Computed values

According to HSE06 on r2SCAN geometries, an O atom (bonded to 2 In and 2 Zn; 2.79 Å from the defect) at an O vacancy holding one H (charge +1; as H on metal; the missing O was bonded to 3 In and 1 Zn; nearest metals In at 1.9 Å, In at 2.3 Å, In at 2.3 Å, Zn at 2.7 Å and In at 3.3 Å) in indium zinc oxide (amorphous, 2 In per 1 Zn) (remark: such values missed their lab check; a learned potential made the glass) has a C_Q(¹⁷O) of 1.98 MHz.
According to r2SCAN+rVV10, a single Zr atom adsorbed at the B step edge (triangular microfacet) of Ir(111) (remark: this method missed its lab check on barriers; the program warned about an electronic state) has an activation energy for adatom hopping on the upper terrace of 0.371 eV, a hopping barrier for interlayer transport down the step, measured from the upper-edge site of 0.820 eV, a Schwoebel barrier for hopping over the step edge (descent saddle less terrace saddle) of 0.604 eV, an exchange barrier for interlayer transport down the step, measured from the upper-edge site of 0.733 eV and a Schwoebel barrier for exchange at the step edge (descent saddle less terrace saddle) of 0.517 eV.
At the r²SCAN level, an In atom (neighbours O at 2.11, 2.18, 2.21, 2.21, 2.22 and 2.53 Å; nearest metal Zn at 2.91 Å; 3.64 Å from the defect) at an O vacancy with one H 3.6 Å away (charge 0; as H on metal; the missing O was bonded to 2 In and 2 Zn; the metals nearest to the vacant site are In at 1.9 Å, In at 2.2 Å, Zn at 2.3 Å, Zn at 2.5 Å and In at 3.5 Å) in In-Ga-Zn oxide (amorphous, 1:1:4 metal atomic ratio) (remark: not checked against measurements; a learned potential made the glass; it may ionize in a larger cell; this method's Ga and In couplings were 30 to 70% too small in two measured radicals; the isotropic part lacks core polarization; this form is never the stable one in HSE06) shows an A_iso(¹¹⁵In) of 43.3 MHz, a smallest-magnitude principal value of the ¹¹⁵In hyperfine tensor of 41.9 MHz, a principal value of A(¹¹⁵In) with the second-largest magnitude of 42.4 MHz and an A_max(¹¹⁵In) (hyperfine principal value of largest magnitude) of 45.7 MHz.
According to GGA-PBEsol, the band of the O-H stretch of weakly hydrogen-bonded OH bonded to Si (one mode per cell) at the reacting site after the step Ga-O-H* + HfCl4 → Ga-O-HfCl3* + HCl (earlier: GaMe3 binds at O-H and loses Me as CH4, then H2O replaces the grafted group's Me with OH, releasing CH4 (twice)) on (101)-oriented alpha-cristobalite SiO2 with 4.9 Q3 Si-OH surface sites per nm² (1.6 nm² cell) (remark: not checked against measurements; another conformer than in r2SCAN+rVV10; the product may have lower forms) has an IIR per cell (E ⊥ surface) of 14 km/mol.
According to DD-r2SCAN, an yttrium substitutional on hafnium next to a carbon substitutional on oxygen in monoclinic HfO2 in P2_1/c, #14 (in its lowest form at each charge) (remark: the supercell may bias an open shell's anisotropy; not checked against measurements) has a biaxial strain coefficient of the formation energy, (001) plane, tensile strain positive, charge state q = 0 of -260 meV/% and a ∂E_form/∂ε for [100] uniaxial loading with free lateral relaxation, tensile strain positive, charge 0 of -121 meV/%.
At the rev-vdW-DF2 + harmonic transition-state theory level, C diffusion away from the bulk at the Sc-terminated ScSi(010) surface (axes c < a < b, 1.7 C atoms/nm², from its most stable site up to 2.15 Å deep to that on the surface) (remark: not checked against measurements; a host atom moved far off its site; run without spin, though it may be magnetic) shows a lg(k/s⁻¹) at 200 °C of -1.7, a lg(k/s⁻¹) at 300 °C of 0.8 and a lg(k/s⁻¹) at 400 °C of 2.5.
According to PBE0-D3(BJ)/SMD//B3LYP-D4 with no outer waters, the complex-formation step [Pt(C2H3O2)(H2O)3]⁺ + C2H3O2⁻ → [Pt(C2H3O2)2(H2O)2] + H2O in aqueous medium (ligand, in any protonation state: acetate) (remark: the same calculation in ωB97M-V/SMD missed its lab check; the method's mean absolute error on like measurements is 10.0 log units) has a log stability constant (log₁₀ K) at 25 °C of 12.8.
According to GGA-PBEsol, the Σ5 (310)[001] symmetric tilt coincidence-site-lattice boundary in CsCl-type RhAl with Co occupying the Al site (one solute atom per 0.84 nm²) (remark: not checked against measurements) has an effect of solute on work of separation, per solute atom, Rice-Wang (positive = cohesion-enhancing, negative = embrittling), ground-state solute site on either fracture surface of 0.59 eV.
At the r2SCAN ΔSCF on r2SCAN+rVV10 geometries level, a Si atom (in SiH3; bonded to 3 H, and to Al of the surface) of the adsorbed product of the step SiH3(NiPr2) → SiH3* + NiPr2* on bare (111)-oriented aluminum surface (coverage 0.91 per nm²) (remark: its lab check passed, but had no case like this; the product may have lower forms) shows a BE(Si 2p3/2) relative to the Fermi edge with single-line experimental calibration of 99.37 eV.
At the r2SCAN on r2SCAN+rVV10 geometries level, a free-standing (-111) slab of monoclinic (P21/c) HfO2 with 6 cation layers (bare, doped with 2 Lu for Hf and 1 O vacancy per 44 Å² cell, dopants in the second cation layer) (remark: not checked against measurements; includes a move of the O vacancy to the surface) shows a lutetium dissolution energy (bixbyite Lu2O3 in, monoclinic HfO2 out) of 0.255 eV per Lu and a dopant-induced shift in the vacuum-level step ΔE_vac (dopant side minus far side) of -0.81 eV.
At the r2SCAN+rVV10 with HSE06 band edges level, vanadium (V, which isn't a vacancy) on Sb's site in BiSbTe3 in P2/m (an ordered alloy, in the growth that favours it most, with chemical potentials relative to the elements of -1.22 eV for V and 0 eV for Sb) (remark: an unsure finite-size correction; the defect may not keep this charge in a larger cell; not checked against measurements) shows a formation energy E_f of the defect with charge +1 for a Fermi level at the top of the valence band of 0.93 eV.
At the rev-vdW-DF2//r2SCAN+rVV10 level, the reaction SiH3* → SiH2* + H* (decomposition of an adsorbed fragment; the group's H moves to a surface Ge atom that is two bonds from its site, and its Si atom bonds to a surface Ge atom that is two bonds from its site) at the two atoms of one dimer (Ge-SiH3 and Ge-H) on otherwise clean Ge(001)-2x1 strained in plane by −1.5% (2.48 nm² cell) (remark: not checked against measurements) shows a reaction energy to the product, at the best site found of -0.08 eV.
At the r²SCAN level, GaP:Sn (F-43m, N_Sn = 7.7×10²⁰ cm⁻³, 3.12% of Ga sites) (periodic array of neutral dopants, at the undoped r2SCAN lattice, no spin-orbit coupling) (remark: not checked against measurements; the sampled k-points may miss some valleys) shows a Fermi level relative to the conduction band minimum of 0.208 eV.
According to HSE06 on r2SCAN+rVV10 geometries, polar o-ZrO2 co-doped with cation-site La (6.25%) and anion-site Cl (3.12%) (stress-free, one quasi-random Zr30La2O62Cl2 cell, uniform polarization reversal through the tetragonal structure) (remark: not checked against measurements) has a polarisation switching barrier of 67.3 meV per formula unit.
At the LAK on r2SCAN geometries level, an O atom (bonded to 3 Ga; 3.54 Å from the defect) at interstitial H (charge -1; as a hydroxyl; nearest metals Ga at 2.3 Å, Ga at 2.4 Å, Ga at 2.4 Å, Zn at 2.7 Å and Ga at 3.1 Å) in gallium zinc oxide (amorphous, 5 Ga per 1 Zn) (remark: such values missed their lab check; a learned potential made the glass; metals trap two of the electrons; includes a lasting rearrangement of the glass) shows a C_Q(¹⁷O) of 4.16 MHz.
At the LAK on r2SCAN geometries level, an O atom (bonded to 4 In; 3.99 Å from the defect) at interstitial H (charge +1; as a hydroxyl; nearest metals Zn at 2.4 Å, In at 2.6 Å, Zn at 2.7 Å, In at 2.7 Å and In at 2.8 Å) in indium zinc oxide (amorphous, 5 In per 1 Zn) (remark: such values missed their lab check; a learned potential made the glass; the sign means little, as η is near 1) shows a C_Q(¹⁷O) of 1.62 MHz.